DFT results

formula, space group, case, method, E_strained − E_unstrained [meV per atom], average in-plane stress (σxx + σyy)/2 (tensile > 0) [GPa]
Bi2O7Sr2, No. 74, ε_biax = -0.5% in the (010) plane, MACE-MPA-0 (machine-learned potential), 0.411, -0.840